Within PBEsol, the densely packed, square-faceted A step on the (111) facet of Cu (Fm-3m, no. 225) (single-layer height, without reconstruction) (remark: the same calculation in r2SCAN+rVV10 missed its lab check) is found to have an E_step per unit length (extrapolated to L → ∞ from terrace widths L = 5.8–12.4 Å) of 123.4 meV/Å.